Calculated properties

| Crystal | Space group | Functional | Work function [eV] |
|---|---|---|---|
| YRh2Ge2 (1 0 5) surface | I4/mmm, No. 139 | GGA-PBEsol | 4.0 |